Calculated properties

HSE06//r2SCAN+rVV10 predicts that Ge(100)-(2×1) with one OH and one H on each dimer, all OH on the same side of the dimer row, after replacing 0.8 OH per nm² by F (periodic surface cell, 1.28 nm² in area) (remark: r2SCAN+rVV10 missed its lab check on level shifts) has a shift of the vacuum level from the unmodified surface (against the potential deep in the slab) of 0.27 eV. r2SCAN+rVV10 predicts that chlorine-modified α-Al2O3(1-102) (4.1 O/nm² of the bare surface replaced, each by 2 Cl) (periodic surface cell, 1.22 nm² in area) (remark: a rebuilt layer, which a real surface needn't reach) has a shift of the vacuum level from the unmodified surface (against the potential deep in the slab) of 1.68 eV. r2SCAN+rVV10 gives β-Si3N4(0001) with 6.0 OH and 6.0 NH per nm², after replacing 0.7 OH per nm² by Br (periodic surface cell, 1.50 nm² in area) (remark: the starting surface has a lower form) a shift of the vacuum level from the unmodified surface (against the potential deep in the slab) of -0.05 eV.